Relaxed structures from a DFT study of these cases:
- N on O's site with added H near the interface of amorphous Al2O3 on amorphous InGa3Zn2O8
- N on O's site near the interface of amorphous Al2O3 on amorphous InGa3Zn2O8

They can include metastable forms and reference structures, such as a clean host or a free molecule. Learned potentials proposed many of the starting structures, and made any amorphous part.

A periodic cell (Al52Ga30HIn10NO157Zn20, charge +5, net moment 1 μB), relaxed in r2SCAN:
271
Lattice="11 0 0 0 11 0 0 0 25.3497" pbc="T T T"
Ga 8.259 3.903 0.231
O 7.787 9.383 0.225
O 0.254 9.903 0.328
In 2.473 3.867 0.397
O 5.476 7.085 0.41
Zn 7.373 0.325 0.685
Zn 3.585 0.718 0.766
Ga 9.519 9.158 0.903
Ga 5.49 5.222 0.976
O 8.781 5.533 1.032
Ga 3.376 7.257 1.005
O 5.789 3.262 1.222
O 3.622 5.405 1.185
In 10.852 6.209 1.188
O 1.477 7.726 1.206
O 8.979 2.897 1.611
Zn 10.922 2.927 1.704
O 0.311 1.045 1.782
O 2.947 2.334 1.753
Zn 1.412 9.644 1.939
O 3.147 10.375 2.066
O 8.902 10.596 2.117
O 6.18 0.454 2.254
O 9.755 7.822 2.269
O 0.598 4.588 2.375
Ga 5.985 2.206 2.683
Zn 8.137 6.466 2.659
O 3.894 7.814 2.731
O 5.928 5.606 2.811
Ga 10.188 0.459 3.128
O 7.113 8.076 3.071
Zn 8.699 3.775 3.252
Ga 2.72 2.097 3.528
Ga 5.515 7.354 3.468
In 7.196 10.083 3.458
O 0.278 9.894 3.609
Ga 3.761 10.17 3.729
O 4.566 2.647 3.931
Zn 4.657 4.691 3.91
Ga 10.546 8.137 3.892
O 7.229 2.638 3.964
O 0.851 6.857 3.978
Ga 1.116 4.957 4.1
O 8.693 5.385 4.218
Zn 2.724 7.251 4.245
O 9.962 1.925 4.279
O 5.365 9.882 4.544
O 2.757 0.587 4.606
O 1.641 3.112 4.568
O 3.02 5.335 4.735
O 8.54 10.803 4.898
O 2.904 9.004 5.04
Ga 8.257 1.657 5.191
Zn 1.327 10.175 5.184
O 5.071 7.28 5.3
Ga 5.418 2.616 5.621
O 9.922 8.22 5.582
O 5.82 4.407 5.686
Zn 10.742 2.935 5.851
O 0.409 4.848 5.877
O 6.573 1.295 6.096
In 7.841 5.101 6.109
Ga 4.538 8.934 6.054
O 8.723 3.026 6.451
In 2.352 4.072 6.496
Zn 10.72 6.589 6.495
Zn 4.764 5.871 6.587
In 8.9 9.645 6.628
Zn 2.642 0.951 6.732
O 3.989 2.509 6.887
O 1.215 10.61 7.014
O 4.347 10.631 7.064
O 6.886 9.352 7.199
O 1.192 2.446 7.275
Ga 6.162 0.035 7.358
O 9.108 6.085 7.382
O 1.177 7.515 7.389
O 6.361 6.094 7.69
O 8.964 0.395 7.872
O 3.349 5.275 7.883
O 4.121 8.254 7.866
Ga 0.941 9.16 8.043
Zn 2.667 7.004 8.419
In 8.224 2.291 8.473
O 10.099 9.146 8.455
O 6.169 1.328 8.745
Ga 4.482 2.141 8.7
In 6.157 7.976 8.746
Ga 3.855 9.973 8.842
Ga 0.624 2.645 9.014
Zn 9.197 5.103 8.993
Ga 6.022 4.978 9.143
O 3.28 0.825 9.168
O 9.968 3.311 9.172
O 7.533 4.072 9.3
Ga 9.735 10.852 9.52
O 4.713 3.694 9.601
O 2.072 9.399 9.635
O 5.465 9.78 9.722
O 1.712 3.928 9.892
O 5.02 6.359 9.947
Ga 9.536 8.019 9.862
O 0.216 1.025 9.963
Ga 3.336 4.896 10.049
O 7.764 7.672 9.987
O 10.063 6.333 10.283
O 8.349 0.892 10.402
O 2.094 6.68 10.369
Zn 1.938 0.319 10.49
Zn 6.401 0.293 10.554
O 9.983 9.505 10.918
In 0.594 5.249 11.097
Ga 2.029 8.368 11.361
O 3.183 2.409 11.545
Zn 7.912 6.721 11.683
Ga 4.629 6.82 11.711
In 9.603 1.82 11.752
H 9.119 4.517 11.883
O 3.718 5.199 11.94
O 10.461 3.627 12.027
O 3.755 8.4 11.957
O 5.438 0.775 12.158
O 8.242 4.885 12.163
O 2.42 10.738 12.24
N 3.707 2.32 12.566
O 6.171 6.982 12.614
O 0.726 8.275 12.787
Ga 10.035 9.345 12.817
O 10.601 0.351 12.89
Zn 4.332 10.099 12.925
O 8.57 8.119 12.974
O 0.677 5.511 13.162
Ga 1.362 0.772 13.307
Zn 4.528 4.298 13.408
O 8.257 1.574 13.484
Ga 6.375 1.654 13.455
O 6.287 3.51 13.586
O 1.211 2.557 13.702
Al 0.093 3.94 13.761
Al 7.889 4.267 13.773
Ga 6.88 8.247 13.76
O 6.257 9.958 13.944
Al 0.808 6.982 14.083
O 9.464 3.907 14.566
O 9.776 9.865 14.639
O 3.487 9.133 14.678
Ga 9.383 0.689 14.785
O 7.543 5.646 14.825
O 4.324 5.625 15
O 2.025 0.652 15.061
O 2.22 6.705 15.078
O 5.541 1.33 15.163
O 10.449 7.113 15.219
Al 3.886 7.485 15.257
O 5.849 7.548 15.288
O 3.28 3.26 15.437
Al 6.323 10.772 15.513
Al 1.527 2.377 15.559
O 0.865 4.144 15.591
Al 2.336 10.047 15.586
Al 2.578 4.977 15.693
Al 5.962 5.713 15.72
Al 8.921 6.344 15.746
O 10.548 1.782 15.833
O 7.97 0.209 16.018
Al 10.093 8.762 15.974
Al 4.787 2.636 16.186
O 8.422 8.031 16.2
O 0.832 9.326 16.17
Al 9.814 3.406 16.347
O 5.888 4.021 16.478
O 5.737 9.644 16.691
Al 6.763 8.123 16.845
O 9.062 5.034 16.945
O 8.183 2.721 17.008
O 3.918 7.678 17.1
O 6.729 6.252 17.296
O 2.98 10.336 17.266
Al 7.391 4.266 17.419
O 1.669 2.306 17.514
O 2.6 5.187 17.479
Al 8.004 1.071 17.576
O 4.379 1.848 17.71
Al 4.351 9.298 17.689
Al 1.1 9.468 17.925
O 10.541 3.376 18.12
Al 2.795 1.015 18.15
Al 2.892 6.777 18.244
O 10.304 9.003 18.235
Al 1.271 4.236 18.305
O 6.605 0.482 18.439
O 9.503 0.695 18.446
Al 0.043 1.668 18.439
O 1.542 7.876 18.445
O 1.069 0.104 18.59
O 0.236 5.659 18.588
O 6.95 8.415 18.582
Al 9.58 4.949 18.967
Al 7.345 6.698 19.013
O 7.652 4.588 19.129
O 9.087 6.732 19.119
Al 10.815 7.327 19.072
Al 5.253 1.392 19.296
O 4.656 9.398 19.388
Al 9.543 10.188 19.414
Al 6.452 9.841 19.649
O 3.471 0.825 19.775
O 3.645 6.612 19.822
O 1.999 4.118 20.008
O 0.604 1.839 20.159
O 6.095 2.705 20.217
O 6.126 6.24 20.184
O 8.085 10.143 20.314
Al 1.075 0.111 20.526
Al 6.279 4.479 20.554
O 2.131 9.678 20.577
O 5.706 0.264 20.715
O 9.922 4.613 20.69
Al 3.038 5.33 20.842
O 0.203 7.407 20.788
Al 3.859 10.277 20.821
O 10.544 10.28 20.814
Al 5.075 7.413 21.026
Al 1.377 2.949 21.236
O 6.329 8.704 21.273
O 4.468 4.438 21.402
Al 6.702 1.579 21.596
Al 0.15 5.737 21.618
Al 1.761 8.121 21.554
O 3.687 8.372 21.831
O 1.943 6.211 21.912
O 8.362 2.286 21.97
Al 7.688 9.6 21.961
Al 8.943 4.121 22.11
O 7.279 4.771 22.055
O 1.053 0.409 22.305
O 2.733 2.372 22.257
O 0.559 3.957 22.403
Al 10.679 10.184 22.643
O 3.935 10.898 22.59
Al 4.205 3.233 22.657
O 7.123 0.092 22.85
O 5.173 6.638 22.806
O 9.166 9.035 22.758
O 5.671 2.286 22.893
O 9.86 5.903 22.858
Al 2.513 0.792 23.113
O 0.893 8.83 23.059
Al 6.605 5.769 23.357
Al 9.314 7.419 23.54
Al 4.241 8.012 23.484
Al 8.732 1.672 23.607
Al 5.434 10.89 23.57
O 9.328 3.546 23.924
O 7.6 7.125 23.94
O 10.051 0.52 23.958
Al 0.085 3.973 24.072
O 5.479 9.168 24.064
O 4.077 3.457 24.409
O 2.931 7.976 24.636
O 6.583 4.591 24.735
O 2.153 0.526 24.782
Al 5.737 2.612 24.791
Al 1.09 8.395 24.804
O 7.546 1.978 24.911
O 5.195 0.852 25.035
O 0.921 5.192 25.004
O 10.303 7.72 24.979
Al 6.634 8.197 25.017
O 0.617 2.625 25.098
Al 0.443 0.764 25.3

A periodic cell (Al52Ga30HIn10NO157Zn20, charge +3, net moment 1 μB), relaxed in r2SCAN:
271
Lattice="11 0 0 0 11 0 0 0 25.3497" pbc="T T T"
Ga 8.272 3.916 0.223
O 7.817 9.378 0.207
O 0.277 9.903 0.319
In 2.469 3.851 0.379
O 5.487 7.079 0.367
Zn 7.424 0.316 0.679
Zn 3.593 0.734 0.768
Ga 5.497 5.214 0.934
Ga 9.538 9.146 0.914
O 8.798 5.544 1.026
Ga 3.379 7.244 0.959
O 3.632 5.397 1.136
O 5.789 3.252 1.196
In 10.872 6.209 1.216
O 1.487 7.72 1.183
O 8.966 2.914 1.613
Zn 10.911 2.919 1.706
O 0.311 1.044 1.759
O 2.936 2.343 1.76
Zn 1.44 9.636 1.931
O 3.166 10.387 2.061
O 8.922 10.593 2.11
O 6.21 0.436 2.223
O 9.775 7.824 2.298
O 0.6 4.566 2.379
Ga 6.012 2.186 2.646
O 3.911 7.824 2.65
O 5.96 5.612 2.749
Zn 8.158 6.467 2.67
O 7.128 8.106 2.974
Ga 10.218 0.44 3.124
Zn 8.692 3.796 3.264
Ga 5.535 7.373 3.359
Ga 2.736 2.104 3.544
In 7.218 10.091 3.474
O 0.306 9.885 3.594
Ga 3.773 10.216 3.735
O 4.599 2.627 3.891
O 7.259 2.595 3.931
Zn 4.71 4.676 3.864
O 0.891 6.85 3.893
Ga 10.588 8.123 3.923
Ga 1.163 4.959 4.091
O 8.682 5.398 4.239
Zn 2.764 7.245 4.166
O 10.005 1.918 4.252
O 5.382 9.916 4.528
O 2.746 0.589 4.604
O 1.663 3.115 4.595
O 3.053 5.332 4.613
O 8.597 10.782 4.899
O 2.912 8.991 4.984
Ga 8.312 1.648 5.172
O 5.107 7.329 5.175
Zn 1.344 10.167 5.19
Ga 5.466 2.609 5.575
O 5.879 4.4 5.617
O 10.083 8.236 5.654
Zn 10.775 2.966 5.84
O 0.464 4.881 5.868
Ga 4.516 8.912 6.03
O 6.633 1.302 6.088
In 7.862 5.119 6.175
O 8.783 3.024 6.411
Zn 4.797 5.936 6.418
In 2.396 4.087 6.509
Zn 10.825 6.583 6.64
In 9.027 9.668 6.674
O 4.023 2.485 6.804
Zn 2.57 0.95 6.868
O 1.21 10.521 7.02
O 4.401 10.602 7.003
O 7.014 9.349 7.213
O 1.164 2.491 7.316
Ga 6.205 10.981 7.293
O 9.17 6.074 7.425
O 6.356 6.191 7.588
O 1.288 7.383 7.615
O 3.534 5.291 7.694
O 4.13 8.236 7.821
O 9.081 0.422 7.877
Ga 1.051 9.078 8.13
In 8.182 2.277 8.416
O 10.177 9.151 8.548
Ga 4.566 2.084 8.578
O 6.223 1.26 8.7
Zn 2.837 6.811 8.704
In 6.168 7.99 8.75
Ga 3.857 9.951 8.784
O 3.266 0.857 8.958
Ga 0.528 2.709 9.041
O 7.341 4.114 8.954
Ga 5.765 5.032 8.958
Zn 9.068 5.108 9.064
O 9.838 3.299 9.236
O 4.694 3.599 9.561
O 2.159 9.539 9.613
Ga 9.803 10.873 9.553
O 5.456 9.79 9.682
O 1.622 4.064 9.805
O 5.021 6.447 9.909
Ga 9.521 8.034 9.924
O 0.235 1.079 10.007
O 7.752 7.698 10.029
O 9.97 6.319 10.349
O 8.375 0.878 10.412
Zn 6.452 0.231 10.541
Zn 2.079 0.492 10.495
O 2.007 7.03 10.546
Ga 3.266 3.925 10.645
O 9.958 9.522 11.015
In 0.699 5.515 11.095
O 2.986 2.219 11.361
Zn 7.791 6.551 11.635
Ga 2.057 8.688 11.553
In 9.626 1.918 11.688
Ga 4.5 6.704 11.669
O 10.524 3.736 11.903
H 9.08 4.488 11.867
O 3.635 5.056 12.025
O 5.495 0.643 12.138
O 8.155 4.702 12.143
O 3.793 8.345 12.101
O 2.261 10.564 12.199
O 6.087 6.882 12.556
N 3.182 2.154 12.725
Ga 9.949 9.118 12.837
O 0.684 8.298 12.919
Zn 4.449 10.031 12.933
O 8.536 7.886 12.996
O 10.682 0.755 13.056
O 0.722 5.567 13.203
Ga 1.593 1.059 13.287
Ga 6.255 1.702 13.391
O 8.196 1.986 13.499
Zn 4.091 3.826 13.543
O 6.066 3.52 13.594
Al 10.989 4.031 13.587
Ga 6.818 8.113 13.71
Al 7.827 4.017 13.776
O 6.335 9.867 13.923
O 1.125 2.82 13.973
Al 0.827 7.007 14.159
O 9.701 9.901 14.5
O 9.54 4.071 14.609
Ga 9.524 0.814 14.677
O 3.455 9.149 14.726
O 7.49 5.492 14.811
O 2.005 0.735 15.094
O 5.538 1.277 15.144
O 4.238 5.631 15.08
O 2.171 6.741 15.222
O 10.412 7.121 15.201
Al 3.863 7.485 15.288
O 5.819 7.492 15.257
Al 6.415 10.751 15.449
O 3.274 3.272 15.513
Al 8.898 6.269 15.644
Al 2.265 10.1 15.551
Al 1.447 2.427 15.709
Al 5.907 5.63 15.665
Al 2.618 5.021 15.841
Al 10.006 8.78 15.849
O 8.052 0.273 15.925
O 10.554 1.838 15.925
O 8.375 7.996 16.123
O 0.723 9.401 16.142
Al 4.794 2.581 16.198
O 0.908 4.199 16.164
Al 9.88 3.49 16.401
O 5.864 3.97 16.504
O 5.777 9.654 16.639
Al 6.723 8.075 16.801
O 8.201 2.764 16.973
O 9.059 5.081 16.97
O 3.963 7.725 17.125
O 2.929 10.344 17.246
O 6.696 6.215 17.271
Al 7.386 4.291 17.394
Al 8.047 1.102 17.511
O 1.657 2.256 17.609
O 2.728 5.249 17.609
Al 4.362 9.368 17.623
O 4.373 1.782 17.71
Al 1.038 9.476 17.897
Al 1.226 4.303 18.142
Al 2.778 0.978 18.184
O 10.487 3.383 18.22
Al 2.934 6.86 18.284
O 10.28 9.003 18.291
O 6.65 0.499 18.4
O 1.54 7.91 18.435
O 9.501 0.711 18.457
Al 0.037 1.691 18.496
O 6.928 8.396 18.542
O 1.044 0.077 18.643
O 0.208 5.701 18.571
Al 9.576 4.959 18.977
Al 7.331 6.688 18.986
O 7.638 4.584 19.122
Al 10.789 7.347 19.076
O 9.061 6.738 19.171
Al 5.274 1.377 19.272
O 4.657 9.459 19.333
Al 9.549 10.21 19.423
Al 6.46 9.832 19.603
O 3.47 0.826 19.804
O 3.652 6.682 19.878
O 1.956 4.158 19.982
O 0.587 1.819 20.218
O 6.092 2.7 20.207
O 6.122 6.236 20.176
O 8.081 10.121 20.297
Al 6.286 4.477 20.523
Al 1.069 0.096 20.553
O 2.136 9.673 20.61
O 5.733 0.262 20.69
O 9.915 4.629 20.707
Al 3.023 5.334 20.807
O 0.215 7.404 20.79
Al 3.864 10.275 20.811
O 10.524 10.292 20.847
Al 5.07 7.4 21.025
Al 1.384 2.984 21.203
O 6.318 8.699 21.252
O 4.459 4.441 21.375
Al 6.704 1.577 21.575
Al 0.162 5.736 21.611
Al 1.772 8.113 21.556
O 3.709 8.395 21.842
O 1.958 6.215 21.92
Al 7.681 9.591 21.94
O 8.365 2.281 21.96
O 7.28 4.765 22.042
Al 8.939 4.109 22.1
O 2.728 2.377 22.241
O 1.062 0.369 22.342
O 0.574 3.967 22.403
Al 4.205 3.236 22.63
O 3.953 10.913 22.583
Al 10.675 10.171 22.655
O 7.129 0.09 22.836
O 5.18 6.634 22.803
O 9.153 9.029 22.761
O 5.678 2.292 22.876
O 9.895 5.903 22.886
Al 2.526 0.801 23.105
O 0.874 8.8 23.062
Al 6.615 5.768 23.34
Al 9.329 7.419 23.544
Al 4.263 8.017 23.48
Al 8.732 1.665 23.596
Al 5.445 10.892 23.563
O 9.326 3.547 23.914
O 7.613 7.117 23.929
O 10.045 0.516 23.966
Al 0.08 4.002 24.061
O 5.501 9.172 24.059
O 4.082 3.457 24.387
O 2.939 7.987 24.614
O 6.598 4.588 24.718
O 2.169 0.558 24.78
Al 5.741 2.604 24.77
Al 1.089 8.388 24.799
O 7.552 1.968 24.901
O 5.191 0.857 25.02
O 0.926 5.202 25.012
O 10.299 7.723 24.998
Al 6.657 8.196 25.006
O 0.606 2.64 25.086
Al 0.452 0.77 25.286

A periodic cell (Al52Ga30HIn10NO157Zn20, charge +4, net moment 2 μB), relaxed in r2SCAN:
271
Lattice="11 0 0 0 11 0 0 0 25.3497" pbc="T T T"
Ga 8.264 3.909 0.2
O 7.811 9.392 0.209
O 0.259 9.904 0.328
In 2.461 3.864 0.398
O 5.482 7.096 0.376
Zn 7.403 0.319 0.704
Zn 3.565 0.72 0.759
Ga 5.494 5.224 0.943
Ga 9.53 9.155 0.911
O 8.804 5.532 1.005
Ga 3.392 7.263 0.969
O 3.63 5.41 1.139
O 5.785 3.252 1.204
In 10.875 6.216 1.19
O 1.491 7.725 1.176
O 8.961 2.894 1.582
Zn 10.902 2.918 1.689
O 0.309 1.045 1.757
O 2.932 2.332 1.755
Zn 1.436 9.625 1.937
O 3.162 10.379 2.069
O 8.914 10.585 2.144
O 6.212 0.426 2.265
O 0.618 4.564 2.337
O 9.767 7.826 2.274
Ga 5.987 2.181 2.649
Zn 8.145 6.487 2.611
O 3.918 7.819 2.682
O 5.956 5.613 2.762
O 7.124 8.099 3.014
Ga 10.231 0.437 3.122
Zn 8.671 3.795 3.205
Ga 5.534 7.365 3.419
Ga 2.722 2.088 3.537
In 7.232 10.08 3.523
O 0.308 9.885 3.596
Ga 3.774 10.197 3.742
O 4.581 2.632 3.893
O 7.242 2.613 3.929
Zn 4.687 4.688 3.866
O 0.865 6.859 3.869
Ga 10.556 8.131 3.914
Ga 1.137 4.969 4.056
O 9.987 1.921 4.242
O 8.703 5.401 4.163
Zn 2.734 7.242 4.171
O 2.747 0.579 4.61
O 1.636 3.108 4.572
O 3.022 5.329 4.59
O 5.378 9.88 4.55
O 2.916 8.974 5.002
O 8.597 10.785 4.973
Ga 8.293 1.645 5.139
Zn 1.337 10.134 5.205
O 5.143 7.281 5.253
Ga 5.458 2.609 5.566
O 5.879 4.403 5.612
O 10.055 8.264 5.639
Zn 10.799 2.965 5.781
O 0.432 4.898 5.828
Ga 4.513 8.886 6.047
O 6.626 1.302 6.096
In 7.87 5.139 6.054
O 8.76 3.034 6.396
In 2.375 4.128 6.462
Zn 4.842 5.892 6.537
Zn 10.847 6.639 6.608
Zn 2.565 0.961 6.835
O 4.004 2.508 6.789
In 9.073 9.703 6.775
O 1.2 10.551 7.021
O 4.37 10.602 7.015
O 7.028 9.363 7.232
O 1.155 2.538 7.305
O 9.168 6.053 7.327
Ga 6.176 10.977 7.315
O 1.343 7.441 7.536
O 3.467 5.294 7.705
O 6.43 6.032 7.707
O 4.186 8.223 7.852
O 9.114 0.415 8.091
Ga 1.016 9.107 8.142
In 8.171 2.292 8.307
O 10.183 9.021 8.495
Ga 4.544 2.152 8.557
O 6.21 1.342 8.662
Zn 2.813 6.838 8.679
In 6.195 7.99 8.752
Ga 3.866 9.963 8.796
O 3.293 0.905 8.998
Ga 0.541 2.749 9.025
Zn 9.072 5.252 9.005
O 9.84 3.383 9.236
Ga 5.909 5.026 9.183
O 7.455 4.052 9.444
O 4.701 3.638 9.598
O 2.167 9.576 9.612
O 5.508 9.857 9.631
Ga 9.768 0.148 9.869
O 1.598 4.095 9.888
O 5.04 6.466 9.945
Ga 9.482 8.119 9.943
O 0.335 1.184 10.016
O 7.745 7.614 10.034
O 9.965 6.376 10.357
Zn 6.431 0.326 10.525
Zn 2.114 0.547 10.484
O 8.278 1.196 10.484
O 2.008 7.078 10.539
Ga 3.266 4.046 10.652
O 9.849 9.632 10.989
In 0.679 5.61 11.13
In 8.723 3.076 11.203
Ga 2.035 8.735 11.538
N 3.076 2.319 11.606
Zn 7.9 6.545 11.728
Ga 4.55 6.824 11.681
H 0.24 2.871 11.77
O 10.643 3.607 11.964
O 3.647 5.172 12.047
O 3.805 8.465 12.027
O 5.529 0.619 12.168
O 8.138 4.698 12.248
O 2.151 10.647 12.179
O 6.12 6.947 12.594
O 3.565 2.275 12.735
O 0.656 8.38 12.91
Ga 9.946 9.402 12.919
O 10.366 0.398 13.008
O 8.591 8.004 12.987
Zn 4.578 10.003 12.972
O 0.657 5.582 13.196
Ga 1.139 0.758 13.281
Ga 6.221 1.71 13.445
O 8.096 2.073 13.619
O 6.025 3.537 13.634
Zn 4.251 4.212 13.632
O 1.102 2.57 13.715
Al 0.095 4.024 13.829
Ga 6.905 8.134 13.769
Al 7.807 4.018 13.851
O 6.36 9.87 13.979
Al 0.78 7.058 14.135
Ga 9.355 0.798 14.655
O 9.507 4.116 14.654
O 3.511 9.151 14.694
O 9.616 9.867 14.73
O 7.467 5.497 14.866
O 1.948 0.652 14.996
O 4.247 5.636 15.106
O 2.191 6.753 15.12
O 5.444 1.259 15.152
O 10.437 7.089 15.269
Al 3.871 7.496 15.281
O 5.819 7.494 15.292
O 3.267 3.274 15.415
Al 1.475 2.372 15.538
Al 2.302 10.06 15.53
Al 6.341 10.757 15.498
O 0.898 4.178 15.613
Al 5.912 5.66 15.735
Al 8.927 6.215 15.651
O 10.508 1.845 15.832
Al 2.547 5.019 15.752
O 7.941 0.33 15.953
Al 10.013 8.728 15.996
O 0.802 9.315 16.12
Al 4.762 2.602 16.174
O 8.367 7.911 16.169
Al 9.787 3.441 16.388
O 5.839 3.977 16.524
O 5.751 9.63 16.68
Al 6.731 8.07 16.83
O 8.165 2.769 17.034
O 9.037 5.062 17.019
O 3.901 7.701 17.121
O 2.953 10.353 17.224
O 6.649 6.208 17.34
Al 7.346 4.301 17.443
Al 7.993 1.103 17.539
O 1.652 2.282 17.487
O 2.58 5.209 17.529
O 4.353 1.83 17.705
Al 4.339 9.331 17.653
Al 1.067 9.467 17.862
Al 2.773 1.002 18.134
O 10.548 3.39 18.133
O 10.261 9.002 18.186
Al 1.241 4.263 18.328
Al 2.875 6.812 18.264
O 6.604 0.495 18.422
O 9.488 0.71 18.422
Al 0.038 1.669 18.407
O 1.513 7.901 18.451
O 1.044 0.084 18.576
O 0.21 5.681 18.608
O 6.936 8.408 18.567
Al 9.549 4.974 18.97
Al 7.322 6.703 19.021
Al 10.786 7.346 19.078
O 7.631 4.592 19.162
O 9.06 6.753 19.173
Al 5.237 1.394 19.277
O 4.642 9.426 19.357
Al 9.528 10.203 19.381
Al 6.442 9.845 19.614
O 3.444 0.826 19.768
O 3.627 6.63 19.841
O 1.984 4.125 20.018
O 0.603 1.835 20.134
O 6.067 2.709 20.211
O 6.107 6.244 20.198
O 8.074 10.147 20.289
Al 1.068 0.105 20.499
Al 6.27 4.483 20.551
O 2.128 9.682 20.587
O 5.694 0.267 20.697
O 9.911 4.614 20.689
O 0.198 7.416 20.791
Al 3.853 10.285 20.805
O 10.533 10.276 20.786
Al 3.026 5.334 20.85
Al 5.061 7.418 21.024
Al 1.364 2.938 21.227
O 6.315 8.713 21.254
O 4.456 4.442 21.41
Al 6.688 1.58 21.573
Al 0.141 5.738 21.61
Al 1.758 8.125 21.55
O 3.686 8.381 21.828
O 1.932 6.216 21.919
Al 7.68 9.601 21.935
O 8.348 2.284 21.951
Al 8.93 4.113 22.099
O 7.268 4.768 22.057
O 2.724 2.368 22.249
O 1.036 0.416 22.283
O 0.552 3.952 22.393
Al 10.669 10.184 22.617
O 3.932 10.901 22.58
Al 4.195 3.226 22.653
O 9.158 9.034 22.735
O 7.129 0.099 22.83
O 5.171 6.649 22.803
O 5.658 2.267 22.886
O 9.861 5.904 22.86
Al 2.501 0.784 23.094
O 0.884 8.84 23.051
Al 6.604 5.78 23.349
Al 9.318 7.425 23.532
Al 4.253 8.032 23.475
Al 8.706 1.645 23.583
Al 5.434 10.909 23.558
O 10.04 0.51 23.941
O 9.319 3.539 23.905
O 7.604 7.133 23.929
O 5.495 9.186 24.048
Al 0.076 3.974 24.059
O 4.071 3.448 24.405
O 2.937 8.003 24.615
O 6.585 4.599 24.725
O 2.144 0.521 24.763
Al 5.726 2.595 24.788
Al 1.089 8.406 24.792
O 7.536 1.961 24.897
O 5.179 0.847 25.035
O 0.919 5.191 24.989
O 10.306 7.725 24.973
Al 6.646 8.214 25.004
O 0.607 2.622 25.08
Al 0.437 0.76 25.282
